At the MS-PBEl level, WSbS₅ in C2/c, no. 15 shows a density of states within about 0.4 eV of the Fermi energy of 0.375 states/eV per atom.
At the HISS level, the Y-Mn-Ga compound YMn₃Ga₉ in C2/m, no. 12 (using the YMn₃Al₉ cell parameters) shows a density of states within about 0.4 eV of the Fermi energy of 0.285 states/eV per atom, a degree of spin polarisation around EF of -24.01 % and a highest spin moment of any atom of 3.681 μ_B.
At the DFT (PBEsol) level, Ti₂TaMoGeSi in Pm, no. 6 shows a density of states within about 0.4 eV of the Fermi energy of 0.687 states/eV per atom.
According to WC, Ni₇Ge₂Si₂ in P3m1, no. 156 (at p = 9 GPa) has a density of states within about 0.4 eV of the Fermi energy of 0.494 states/eV per atom.
According to hybrid DFT (HSE06), the In-Hf-Rh compound In₃HfRh₈ in P3m1, no. 156 (using the Cd₃HfRh₈ cell parameters) has a density of states within about 0.4 eV of the Fermi energy of 0.533 states/eV per atom.
According to DFT (r2SCAN), the Hf-V-Mo-W compound HfV₈Mo₂W in P3m1, no. 156 (at p = 2.5 GPa) has a density of states within about 0.4 eV of the Fermi energy of 0.696 states/eV per atom.
At the DFT (PBEsol) level, the Ni-Cu-Ag-In compound Ni₆CuAgIn₄ in I4/mmm, no. 139 shows a density of states within about 0.4 eV of the Fermi energy of 0.554 states/eV per atom.
According to DFT (PBEsol), Lu₈AsPS₄ in Amm2, no. 38 has a density of states within about 0.4 eV of the Fermi energy of 0.500 states/eV per atom.
At the DFT (LDA) level, LiAgCu₄Ga₂S₈ in Amm2, no. 38 (biaxially strained by -1% in the (010) plane) shows a density of states within about 0.4 eV of the Fermi energy of 0.629 states/eV per atom.
At the r2SCAN+rVV10 level, CeY₃Rh₄P₄ (cerium yttrium rhodium phosphide) in C2, no. 5 (biaxially strained by +1% in the (001) plane) (remark: doubtful: the average over energy may be far from the value at the Fermi level itself, and can even change the other way) shows a density of states within about 0.4 eV of the Fermi energy of 0.848 states/eV per atom.
According to DFT (PBEsol), Hf₄Fe₄Cu₂Rh₂AlIn₃ in Fmm2, no. 42 (biaxially strained by +1% in the (001) plane) has a density of states within about 0.4 eV of the Fermi energy of 0.660 states/eV per atom, a degree of spin polarisation around EF of 4.40 %, an energy difference ΔE with respect to the unstrained lattice of 1.761 meV per atom and a direction-averaged in-plane stress σip (positive for tension) of 1.123 GPa.
According to DFT (PBEsol), Y₂Zr₂BiSb (yttrium zirconium bismuth antimonide) in Cmmm, no. 65 has a density of states within about 0.4 eV of the Fermi energy of 0.896 states/eV per atom and an energy relative to the Cmcm ordering of -0.661 meV per atom.